[rVV10] TaNb3V2C3 (P3m1): average DOS within approximately ±0.2 eV of the Fermi level = 0.485 states/eV per atom
[HISS+SOC] TiGeSi (Cmmm), at the lattice parameters of WGeSi: average DOS within approximately ±0.2 eV of the Fermi level = 0.571 states/eV per atom
[PBEsol] SrPdZn (P-6m2): average DOS within approximately ±0.2 eV of the Fermi level = 0.424 states/eV per atom, average Fermi velocity = 6.674 10⁵ m/s, G_Hill = 21.23 GPa, polycrystalline Young's modulus (Hill) = 56.48 GPa, elastic stiffness c11 = 101.5 GPa, elastic stiffness c12 = 64.99 GPa
[rev-vdW-DF2] HfPt5 (Cmmm): average DOS within approximately ±0.2 eV of the Fermi level = 0.740 states/eV per atom
[HSEsol] infinite-layer SrCuO2 (P4/mmm), +2.25% axial strain in the [100] direction: average DOS within approximately ±0.2 eV of the Fermi level = 0.139 states/eV per atom, strain energy per atom = 3.766 meV atom⁻¹, uniaxial tensile stress (negative in compression) = 4.117 GPa
[r2SCAN] MgLaNi2Ge2 (P-3m1): average DOS within approximately ±0.2 eV of the Fermi level = 0.612 states/eV per atom, directionally averaged bare plasma frequency = 4.473 eV, Drude plasma frequency for light polarized in the basal plane = 4.840 eV, ħω_p,c = 3.630 eV, (ρλ)_avg over directions = 12.18 10⁻¹⁶ Ω m², ρλ figure of merit for basal-plane transport = 10.31 10⁻¹⁶ Ω m²
[HSE06] NbWSeTe3 (P3m1): average DOS within approximately ±0.2 eV of the Fermi level = 0.444 states/eV per atom
[LAK] HfZr2O (Cmmm): average DOS within approximately ±0.2 eV of the Fermi level = 0.395 states/eV per atom, average Fermi velocity = 4.778 10⁵ m/s